O-site H (H_O) in an amorphous InGaZnO₄ model cooled at 270 K/ps, charge -1, with H bonded to Ga at 1.59 Å, Zn at 2.13 Å, In at 2.21 Å, and 2.62 Å from the nearest O
functional: r²SCAN
remark: a learned potential made the glass; this method's wavenumbers just missed their lab check
highest harmonic wavenumber of H: 1738 cm⁻¹
Q_B(H): -0.45 e